TiSi2 (space group Cmcm), interstitial H next to a vacancy of Ti; RPBE + defect scattering theory (remark: not checked against measurements; another form may be the real one); average residual resistivity per at.% over crystal directions, dilute limit: 76.1 μΩ cm per at.%